First-principles data

| Compound | Case | Theory | Remark | Thermochemical threshold Eth(0 K) [eV] |
|---|---|---|---|---|
| the gas-phase ion-pair formation e⁻ + YCl3(NMe3) → YCl2(NMe3)⁺ + Cl⁻ + e⁻ | - | B2GP-PLYP-D3(BJ)//ωB97X-D3(BJ) | not checked against measurements | 7.60 |
| gas-phase dissociative ionization e⁻ + SbCl2(NHtBu) → SbCl(NHtBu)⁺ + Cl + 2 e⁻ | - | r2SCAN-D4//ωB97X-D3(BJ) | not checked against measurements | 10.23 |
| gas-phase dissociative electron attachment e⁻ + La(NHMe)3 → La(NHMe)2 + NHMe⁻ | - | PBE0-D3(BJ)//ωB97X-D3(BJ) | not checked against measurements | 3.23 |
| dissociative electron ionisation of an isolated TiF4(AsH3) molecule giving neutral TiF3(AsH3), F⁺ and 2 outgoing electrons | - | CCSD(T)//ωB97X-D3(BJ) | not checked against measurements; some of this molecule's thresholds have a large triples correction | 22.93 |
| electron-impact appearance of THF⁺ from gaseous W(CO)5(thf), with neutral W(CO)5 and 2 e⁻ as co-products | thf: tetrahydrofuran | ωB97M-V//ωB97X-D3(BJ) | not checked against measurements | 10.49 |
| gas-phase dissociative electron attachment e⁻ + NbF5(OMe2) → NbF4(OMe2)⁻ (as loosely held pieces) + F | - | B2GP-PLYP-D3(BJ)//ωB97X-D3(BJ) | not checked against measurements | 4.55 |
| the gas-phase dissociative electron attachment e⁻ + WO2(NEt2)2 → WO(NEt2)2⁻ + O | - | ωB97M-V//ωB97X-D3(BJ) | not checked against measurements | 6.73 |
| gas-phase ion-pair formation e⁻ + Rh(CO)(NH3) → Rh(NH3)⁻ (as loosely held pieces) + CO⁺ + e⁻ | - | B2GP-PLYP-D3(BJ)//ωB97X-D3(BJ) | not checked against measurements | 16.61 |